First-principles data

Ga3Sc5 (#12), Lu_Sc defect (site 3 of 4), 1-in-20 replacement by BLYP -> density of states within about 0.4 eV of the Fermi level 0.962 states/eV per atom
Ta4ZnGaC2 (P-6m2), Sn substituting for Ga, 1 in 4 by HSE06 -> density of states within about 0.4 eV of the Fermi level 0.312 states/eV per atom
NiAs-type TiSe (P63/mmc) by mBEEF -> density of states within about 0.4 eV of the Fermi level 0.667 states/eV per atom
GaZnAg6 (#123), V_Zn[0] defect, 32-atom simulation cell by SOGGA -> density of states within about 0.4 eV of the Fermi level 0.302 states/eV per atom
diiron silicide (#164), As_Si defect, 1-in-12 replacement by HSE06 -> density of states within about 0.4 eV of the Fermi level 0.345 states/eV per atom, spin polarisation near the Fermi level -26.80 %, net spin moment of the cell 53.48 μB, largest spin moment on one atom 2.984 μB
iron pyroborate (#2) by SOGGA11 -> density of states within about 0.4 eV of the Fermi level 0.227 states/eV per atom, spin polarisation near the Fermi level -99.63 %, largest spin moment on one atom 3.612 μB
Pt2ZrScLa (#22) by MS-B86bl -> density of states within about 0.4 eV of the Fermi level 0.817 states/eV per atom
Mn2CuSe4 (#141) by PBEsol -> density of states within about 0.4 eV of the Fermi level 0.645 states/eV per atom, spin polarisation near the Fermi level -36.40 %, largest spin moment on one atom 2.561 μB
SnGaMg14 (#38), Mg_i[0] defect, 32-atom simulation cell by mBEEF -> density of states within about 0.4 eV of the Fermi level 0.375 states/eV per atom
Ba2Rh (P-3m1), neutral H interstitial, 27-atom cell by SCAN+rVV10 -> density of states within about 0.4 eV of the Fermi level 0.593 states/eV per atom
Ti5C3P2 (#166), V_C[0] defect (site 1 of 2), 40-atom simulation cell by HSE12 -> density of states within about 0.4 eV of the Fermi level 0.284 states/eV per atom
SrAl12 (I4/mmm) by MGGAC -> density of states within about 0.4 eV of the Fermi level 0.375 states/eV per atom
Fe2YLaCSi2 (#8) by SCAN -> density of states within about 0.4 eV of the Fermi level 0.457 states/eV per atom
Ba2WInO6 (Fm-3m), Cs substituting for Ba, 1 in 8 by r2SCAN -> density of states within about 0.4 eV of the Fermi level 0.550 states/eV per atom
Pt5Se6Te4 (#2), V_Pt[0] defect (next to 6 Te), 30-atom simulation cell by MVS -> density of states within about 0.4 eV of the Fermi level 0.292 states/eV per atom
Pt5Pd7Nb4 (#8) by BEEF-vdW -> density of states within about 0.4 eV of the Fermi level 0.584 states/eV per atom, energy of mixing from NbPt3 and NbPd3 in the Pmmn structure -29.29 meV/atom
CuBa2HgO4 (#123), Au_Cu defect, 1-in-4 replacement by r2SCAN+rVV10 -> density of states within about 0.4 eV of the Fermi level 0.118 states/eV per atom
SnNb6Se8 (#147), S_Se defect (6-fold site), 1-in-16 replacement by PBEsol (remark: doubtful: the average over energy may be far from the value at the Fermi level itself, and can even change the other way) -> density of states within about 0.4 eV of the Fermi level 0.408 states/eV per atom
Cu2GeTe3 (Fdd2), neutral Te vacancy (site 3 of 3), 24-atom cell by PBEsol+D3(BJ) -> density of states within about 0.4 eV of the Fermi level 0.370 states/eV per atom
γ-trititanium pentoxide by HSE06 -> density of states within about 0.4 eV of the Fermi level 0.275 states/eV per atom
Al3InAu2 (#115), Ge_In defect, 1-in-4 replacement by HSE06 -> density of states within about 0.4 eV of the Fermi level 0.246 states/eV per atom
W2Fe3Si (P63/mmc) by PBEsol -> density of states within about 0.4 eV of the Fermi level 1.091 states/eV per atom, spin polarisation near the Fermi level -29.66 %, shear modulus (Hill average) 137.1 GPa, Young's modulus (Hill average) 353.9 GPa, elastic constant C11 509.8 GPa, elastic constant C12 215.9 GPa
ZnIn2 (Fm-3m) by HSE06 (remark: doubtful) -> density of states within about 0.4 eV of the Fermi level 0.270 states/eV per atom
AlB2-type molybdenum diboride by LDA -> density of states within about 0.4 eV of the Fermi level 0.491 states/eV per atom
V2Ti (#227), v_V[0] defect, 24-atom simulation cell by PBEsol -> density of states within about 0.4 eV of the Fermi level 1.566 states/eV per atom
PdScY (#157), Zn_Sc defect, 1-in-9 replacement by r2SCAN -> density of states within about 0.4 eV of the Fermi level 0.940 states/eV per atom
MgIrAgIn (F-43m), neutral Ag-on-Ir antisite, 32-atom cell by OFR2 -> density of states within about 0.4 eV of the Fermi level 0.377 states/eV per atom
Zn2Pd9Pt (#123) by PBEsol -> density of states within about 0.4 eV of the Fermi level 1.105 states/eV per atom
Sn2GaTi6 (#157), H_i[0] defect, 27-atom simulation cell by HSE06 -> density of states within about 0.4 eV of the Fermi level 0.529 states/eV per atom
Zr2Ti3Si4 (P21/c), Ge substituting for Si (next to 1 Si, 5 Ti and 3 Zr), 1 in 16 by HSE12 -> density of states within about 0.4 eV of the Fermi level 0.409 states/eV per atom
Ca2Au3InGa4 (P-4m2), neutral Ca interstitial, 30-atom cell by vdW-DF -> density of states within about 0.4 eV of the Fermi level 0.388 states/eV per atom
Ga4InAu3Ba2 (#115) by r2SCAN -> density of states within about 0.4 eV of the Fermi level 0.475 states/eV per atom